GFN1-xTB (tight binding) gives Nb2 S7 Se1 W2 (Pm) (remark: doubtful: this method may have relaxed the cell to another structure than the given one) a V/N of 16.8 Å3/atom.